Relaxed structures from a DFT study of the reaction Ru(dmbd)(CO)3* → Ru(CO)3* + dmbd* on Ru(10-15) precovered with 5.9 O per nm²

They can include metastable forms and reference structures, such as a clean host or a free molecule. Learned potentials proposed many of the starting structures, and made any amorphous part.

A slab (O10Ru100), relaxed in rev-vdW-DF2 with the first 50 atoms held:
110
Lattice="14.2115 0 0 -6.4626 11.9131 0 0 0 27.5" pbc="T T F"
Ru 7.378 0.919 6
Ru 6.086 3.301 6
Ru 4.793 5.684 6
Ru 3.501 8.067 6
Ru 2.208 10.449 6
Ru 0.273 0.148 6.134
Ru -1.02 2.53 6.134
Ru -2.312 4.913 6.134
Ru -3.605 7.296 6.134
Ru -4.897 9.678 6.134
Ru 4.793 1.058 6.803
Ru 3.501 3.441 6.803
Ru 2.208 5.824 6.803
Ru 0.916 8.206 6.803
Ru -0.377 10.589 6.803
Ru 11.899 0.287 6.937
Ru 10.607 2.67 6.937
Ru 9.314 5.053 6.937
Ru 8.022 7.435 6.937
Ru 6.729 9.818 6.937
Ru 2.208 1.198 7.607
Ru 0.916 3.581 7.607
Ru -0.377 5.963 7.607
Ru -1.669 8.346 7.607
Ru -2.962 10.729 7.607
Ru 9.314 0.427 7.741
Ru 8.022 2.81 7.741
Ru 6.729 5.192 7.741
Ru 5.437 7.575 7.741
Ru 4.144 9.957 7.741
Ru -0.377 1.338 8.41
Ru -1.669 3.72 8.41
Ru -2.962 6.103 8.41
Ru -4.254 8.485 8.41
Ru -5.547 10.868 8.41
Ru 6.729 0.567 8.544
Ru 5.437 2.949 8.544
Ru 4.144 5.332 8.544
Ru 2.852 7.714 8.544
Ru 1.559 10.097 8.544
Ru 11.25 1.477 9.214
Ru 9.957 3.86 9.214
Ru 8.665 6.242 9.214
Ru 7.372 8.625 9.214
Ru 6.08 11.008 9.214
Ru 4.144 0.706 9.348
Ru 2.852 3.089 9.348
Ru 1.559 5.471 9.348
Ru 0.267 7.854 9.348
Ru -1.026 10.237 9.348
Ru 8.672 1.62 10.011
Ru 7.386 4.016 10.027
Ru 6.06 6.372 9.986
Ru 4.805 8.767 10.022
Ru 3.5 11.152 10.01
Ru 1.573 0.857 10.136
Ru 0.274 3.232 10.141
Ru -1.006 5.612 10.133
Ru -2.307 8 10.137
Ru -3.597 10.38 10.136
Ru 6.085 1.755 10.791
Ru 4.781 4.136 10.823
Ru 3.491 6.536 10.799
Ru 2.21 8.901 10.792
Ru 0.906 11.288 10.807
Ru 13.173 0.969 10.926
Ru 11.876 3.362 10.925
Ru 10.566 5.747 10.933
Ru 9.314 8.14 10.93
Ru 7.998 10.493 10.932
Ru 3.466 1.888 11.635
Ru 2.17 4.263 11.603
Ru -0.405 9.03 11.604
Ru -1.694 11.416 11.626
Ru 0.884 6.651 11.669
Ru 5.413 10.645 11.748
Ru 10.567 1.107 11.75
Ru 9.279 3.491 11.752
Ru 8.051 5.861 11.775
Ru 6.719 8.314 11.783
Ru 0.968 2.07 12.36
Ru -0.331 4.44 12.361
Ru -1.633 6.821 12.359
Ru -2.88 9.229 12.364
Ru -4.201 11.602 12.36
Ru 8 1.259 12.469
Ru 6.708 3.586 12.473
Ru 5.36 5.992 12.52
Ru 4.055 8.422 12.49
Ru 2.832 10.801 12.457
Ru 12.514 2.163 13.127
Ru 11.237 4.566 13.139
Ru 10.012 6.954 13.149
Ru 8.705 9.371 13.148
Ru 7.376 11.698 13.139
O 6.988 6.863 13.179
Ru 5.479 1.431 13.347
Ru 2.865 6.242 13.291
Ru 1.616 8.533 13.292
Ru 0.283 10.993 13.349
Ru 4.194 3.784 13.364
O -0.028 1.541 14.007
O -1.319 3.902 14.014
O -3.846 8.709 14.023
O -5.154 11.114 14.044
O -2.556 6.293 14.053
O 3.282 5.042 14.606
O 0.842 9.544 14.595
O 6.042 0.182 14.704
O 4.753 2.597 14.711
